manganese fluorotitanate (MnTiF6) (#2) by r²SCAN → computed E_gap 1.78 eV
L10 manganese aluminum by HSE03 → computed E_gap 0.00 eV